Computed values

reaction Rh(CH2CHCH)* → Rh* + CH2CHCH* on Si-terminated MnP-type RhSi(011) (axes b < a < c)
functional: RPBE//rev-vdW-DF2
remark: DFT didn't follow the whole path
ETS − EIS, with the adsorbed reactant as initial state: 0.31 eV

[Ir(NH₃)(H₂O)₅]³⁺(aq), octahedral, singlet
functional: B3LYP-D4/C-PCM with no outer waters
O–H distance for the bond involving the most positive hydrogen atom: 0.976 angstrom
vibrational zero-point energy: 448.5 kJ mol⁻¹
CN(Ir): 6

CHCHCHC adsorbed on Rh(111) with an O precoverage of 6.0 nm⁻², 1.01 nm² cell
functional: rev-vdW-DF2
nearest surface Rh distance from adsorbate C: 1.91 angstrom
longest carbon-carbon bond length in the adsorbate: 1.41 angstrom
d(C–H) in the adsorbate: 1.10 angstrom

amorphous InGaZnO4 (cooled at 3 K/ps), O atom (bonded to 2 Ga and 2 Zn; 3.24 Å from the defect) at an O vacancy (charge 0; the missing O was bonded to 2 Ga and 1 Zn; nearest metals Zn at 1.4 Å, Ga at 1.6 Å, Ga at 2.6 Å, Ga at 3.2 Å and Zn at 3.5 Å)
functional: HSE06 on r2SCAN geometries
remark: such values missed their lab check; a learned potential made the glass
¹⁷O quadrupolar coupling constant C_Q: -2.70 MHz

interstitially dissolved N in the subsurface region of NiAl(110) terminated by Al and Ni, 1.4 N atoms/nm², most stable site up to 2.15 Å deep
functional: rev-vdW-DF2
height of the nitrogen atom over the uppermost atoms of the pristine surface: -0.77 angstrom
d_min(N–Al): 1.84 angstrom
d_min(N–Ni): 1.96 angstrom
Bader charge of the nitrogen atom: -1.76 e

amorphous SiO₂ with a surface OH density of 4.1 nm⁻², reaction O-H* + SiHCl3 → O-SiCl3* + H2 (first ligand exchange), 1.45 nm² cell
functional: r2SCAN+rVV10
remark: one patch of a glass that a learned potential made
highest occupied level of the slab relative to the vacuum level after the reaction and removal of any gaseous product: -8.12 eV
slab LUMO energy relative to vacuum after the reaction step (any gaseous product removed): -1.93 eV
outward dipole moment change Δμ per cell after the reaction step, relative to the surface before it, excluding any gas-phase product: -0.02 e Å

near-interface N dangling bond back-bonded to three Ga for SiO₂ on polar GaN faces, 1.0 Å into the GaN from interface 2, the N face, (000-1), of GaN against SiO2, total charge 0, reaction: N• + H2 → N-H + H
functional: r2SCAN+rVV10 + transition-state theory with a kT/h prefactor
remark: one path at one site in one model; the products have a lower arrangement; not checked against measurements
common logarithm of the zero-point-corrected back-reaction rate in s⁻¹ at 125 °C: 2.0
common logarithm of the zero-point-corrected back-reaction rate in s⁻¹ at 400 °C: 6.7

bare (0001)-oriented ruthenium surface, Si atom (in C6H18N3Si; bonded to 3 N, and to Ru of the surface) of reacted SiH(NMe2)3 (split into C6H18N3Si (on Ru) and H (on Ru)), coverage 0.99 per nm²
functional: RPBE ΔSCF on r2SCAN+rVV10 geometries
remark: not checked against measurements; other products may be lower
core-level Si 2p3/2 binding-energy shift (relative to Si bonded to H and 3 N in gaseous SiH(NMe2)3, after adding the adsorbate-free surface's work function): -0.51 eV

the reaction MoOBr2* → MoBr2* + O* on Si-terminated Mo3Si(110)
functional: RPBE//rev-vdW-DF2
remark: this method puts whole depositions too far uphill
reaction energy with each species adsorbed separately: 0.04 eV

gas-phase reaction V(O)Et3 → V(O)Et2 + Et
functional: a collision-limit estimate on CCSD(T)//PBE0-D3(BJ)
remark: not checked against measurements
log10 of the upper-bound first-order rate constant (s⁻¹) in the high-pressure limit at 200 °C: -3.9
log10 of the upper-bound first-order rate constant (s⁻¹) in the high-pressure limit at 300 °C: 0.0
log10 of the upper-bound first-order rate constant (s⁻¹) in the high-pressure limit at 400 °C: 2.8

benzotriazole adsorbed on TiN(111), with a full layer of O in the places of the next N, and H on one O in three, coverage 1.08 per nm², intact
functional: r2SCAN+rVV10
remark: an idealized termination
closest H···O hydrogen-bonding contact, adsorbate N-H as donor: 1.78 angstrom
largest adsorption-induced change in N-H bond length: 0.024 angstrom

Nb (Im-3m), dissolved Si
functional: DFT (r2SCAN)
remark: this method missed its lab check on differences between solutes
activation energy for vacancy-mediated diffusion at equilibrium, referenced to the most stable site: 3.34 eV

beta-Si3N4 (P63/m), C on Si's site next to interstitial H, in its lowest form at each charge
functional: DFT (r2SCAN)
remark: not checked against measurements
charge-state transition level (−/3−) referenced to the VBM: 3.92 eV
d(ET − EV)/dp, -1/-3 level: 27 meV/GPa
shift per unit pressure of the (-1/-3) trap depth measured from the conduction band edge, EC − ET: -13 meV/GPa

dissociative electron capture by gaseous CoOBr to give CoO + Br⁻
functional: PBE0-D3(BJ)//ωB97X-D3(BJ)
remark: not checked against measurements
thermodynamic energy threshold E_thr at 0 K: 0.31 eV

dissociative electron capture by gaseous CoF₂(NH₂) to give CoF(NH₂) + F⁻
functional: B2GP-PLYP-D3(BJ)//ωB97X-D3(BJ)
remark: not checked against measurements
thermodynamic energy threshold E_thr at 0 K: -0.12 eV

amorphous oxide of In and Zn in the atomic ratio 1:5, In atom (with a share of the trapped electrons; neighbours O at 2.17, 2.22 and 2.27 Å; nearest metal Zn at 2.80 Å; 4.38 Å from the defect) at interstitial H (charge -1; as a hydroxyl; nearest metals Zn at 2.4 Å, Zn at 2.4 Å, Zn at 2.6 Å, Zn at 2.8 Å and Zn at 2.9 Å)
functional: HSE06 on r2SCAN geometries
remark: such values missed their lab check, which had only other elements; a learned potential made the glass; it may ionize in a larger cell; metals trap two of the electrons, and in HSE06 such forms are almost never as stable as charge +1; includes a lasting rearrangement of the glass
¹¹⁵In quadrupolar coupling constant C_Q: -348 MHz
asymmetry parameter η of the electric field gradient tensor: 0.38

SiClOC(CH3)(CHC(CH3)(O)) adsorbed on Sc/Si-terminated ScSi(010) (axes c < a < b)
functional: rev-vdW-DF2
remark: the program warned about an electronic state
net Bader charge of the adsorbate: -1.89 e
ΔWF on adsorption, 1.16 nm² per adsorbate: 0.55 eV
upper end of the adsorbate's harmonic vibrational spectrum: 3071 cm⁻¹

interface-adjacent O vacancy in the SiO₂/4H-SiC(112̄0) heterostructure, 4.7 Å into the amorphous SiO2 from interface 2, at a site bonded to 2 Si
functional: hybrid DFT (HSE06)
remark: one site in one model; not converged with the cell's size; this method missed its lab check; includes rebonding
configuration-coordinate difference ΔQ between the +2 and 0 charge states: 17.4 amu^½ Å

amorphous HfO₂ with 6.7 OH/nm², HfCl4 adsorbed on a full inhibitor layer of aniline (bound by aniline + OH* → C6H6N* + H2O; 4.2 per nm²), less one molecule per cell,, 1.19 nm² cell
functional: transition-state theory on HSE06-D3(BJ)//r2SCAN+rVV10
remark: not checked against measurements; it binds more strongly between the inhibitors; one patch of a glass that a learned potential made; rates may be too high at low temperature; with estimated vibrations
Arrhenius activation energy for molecular desorption (250 °C): 0.87 eV
decadic logarithm of the molecular desorption rate constant in s⁻¹ at 150 °C: 8.3
decadic logarithm of the molecular desorption rate constant in s⁻¹ at 250 °C: 10.2
decadic logarithm of the molecular desorption rate constant in s⁻¹ at 350 °C: 11.6

zinc-blende InAs (F-43m), interstitial H, in the growth that favours it most, with chemical potentials relative to the elements of -0.71 eV for H
functional: r2SCAN+rVV10 with HSE06 band edges + a hydrogenic model with r2SCAN's band mass
remark: not checked against measurements
formation energy in the 0 charge state with the Fermi level at the valence band maximum: 1.63 eV

O vacancy with 2 of its neighboring O swapped for 2 N, near the a-Al₂O₃/a-InGaZnO₄ interface, 1.2 Å into the amorphous Al2O3 from interface 1
functional: hybrid DFT (HSE06)
remark: one site in one model
total spin magnetisation in charge state +2: 2 μ_B
maximum Hirshfeld spin moment on a single atom (N), charge state +2: 0.81 μ_B

adsorbed PH₃ on bare Co(0001), coverage 1.19 per nm², reacted: split into PH2 (on Co) and H (on Co), 1 P-H bond opened
functional: RPBE
remark: the same calculation in r2SCAN+rVV10 missed its lab check; other products may be lower
energy of reactive adsorption from the gas phase, negative for exothermic adsorption: -1.18 eV

TiN(001)/a-HfO₂/TiN(001) MIM structure, Hf atom (bonded to 7 O at 2.05 to 2.81 Å and 1 N at 2.82 Å; bonded to the added O; 2.8 Å into the amorphous HfO2 from the electrode's outer plane) at interstitial O (1.7 Å into the amorphous HfO2 from the electrode's outer plane) in a stack
functional: PBEsol ΔSCF on r2SCAN geometries
remark: atoms' shifts narrowly missed their lab check; one small model of the interface; the stack has a lower, rebuilt form; includes a wider rearrangement of the stack; atoms move off their sites; without the defect, a final state screened by an electron from the metal, up to 1 eV under the poorly screened one; the frozen core made Hf's shifts 21% too large in test molecules
ΔBE (Hf 4f, same atom, with defect minus without): 0.97 eV
initial-state contribution to the Hf 4f core-level shift relative to the same atom without the defect: 0.55 eV
ΔEB^final(Hf 4f), screening term only, vs. the same atom without the defect: 0.42 eV

gaseous benzene (C6H6), C atom (bonded to H and 2 C; one of 6 alike), isolated molecule
functional: HSE06 ΔSCF on r2SCAN+rVV10 geometries
C 1s BE (vs. E_vac, one-point calibration to experiment): 290.36 eV
EB(C 1s) − EB(C 1s of C bonded to 4 H in gas-phase CH₄): -0.48 eV